Calculated properties

When Ti_Hf–Fᵢ in monoclinic HfO₂ (charge -2, spin 1/2, about C1 symmetry, nucleus: F with 3 Hf at 2.19 to 2.37 Å and 5 O at 2.28 to 2.52 Å, part of the defect, 3.25 Å from the atom with the most spin) is calculated with DD-PBE0 on HSE06 geometries, the a_iso(¹⁹F) is -0.95 MHz, the ¹⁹F dipolar hyperfine coupling T (A∥ = A_iso + 2T) is 3.14 MHz and the Voronoi spin population of the atom is 0.003 electrons.